First-principles data

GGA-PBEsol gives a neutral Hf-on-Ta antisite in HfTaC2 in P4/mmm (32-atom cell) an average DOS within approximately ±0.4 eV of the Fermi level of 0.228 states/eV per atom.
r²SCAN gives the neutral point defect V(Pt) (next to 2 S and 4 Se) in SnPt3SSe7 in No. 6 (24 atoms per supercell) an average DOS within approximately ±0.4 eV of the Fermi level of 0.298 states/eV per atom.
r²SCAN gives the point defect S(N) in rock-salt titanium mononitride (1 out of 16) an average DOS within approximately ±0.4 eV of the Fermi level of 0.409 states/eV per atom.
optB86b-vdW gives TiMo3C2Si2 in No. 156 an average DOS within approximately ±0.4 eV of the Fermi level of 0.546 states/eV per atom.